Computed values

Calculations on a silver interstitial defect (Agᵢ) in beta-Si₃N₄ (P6₃/m) (N↑ − N↓ equivalent to 0 μB at q = +1 and 1 μB at q = 0) with HISS (remark: such values missed their lab check) yield a vertical optical emission energy, conduction band to defect, charge +1 before capture of 0.56 eV, an E_abs for electron photoemission to the conduction band from q = 0 (vertical) of 2.30 eV, a vertical emission energy for radiative capture of a hole by the defect in charge state 0 of 4.32 eV and a vertical absorption energy for exciting a valence band electron to the defect at charge +1 of 6.07 eV.